Compound & Space group & System & Method & Result \\
\hline
Bi₂La₃Sr & Immm & - & SevenNet-0 (machine-learned potential) & bulk elastic modulus 40 GPa \\
Si₄VW & Cmmm & in the TaWSi₄ lattice & r²SCAN & N(E) within ~0.2 eV of E_F 0.324 states/eV per atom; Drude plasma energy ħω_p averaged over directions 3.724 eV; product of resistivity and electron mean free path, averaged over directions 17.61 10⁻¹⁶ Ω m² \\
wurtzite AgBr & P63mc & - & GGA-PBEsol & lowest zone-centre optic mode frequency (negative when imaginary) 20.11 cm-1 \\
CaAl2Si2-type BaMg2As2 & P-3m1 & - & GGA-PBEsol & bulk elastic modulus 49 GPa \\